DFT results

| formula | space group | case | method | near-Fermi-level density of states (DOS, window half-width ≈ 0.2 eV) [states/eV per atom] |
|---|---|---|---|---|
| scandium palladium germanide (Sc2Pd2Ge) | C2/c | - | r2SCAN+D3(BJ)+SOC | 0.450 |
| zirconium titanium carbide (Zr5TiC6) | C2/m | (100) surface plane, 13.8 Å film | vdW-DF-C09 | 0.140 |